First-principles data

When Bi2Se3 (P21/m) is calculated with r2SCAN meta-GGA, the minimum first-shell distance around Bi is 2.840 Å and the distance from bismuth to the furthest atom in its first coordination sphere is 3.098 Å.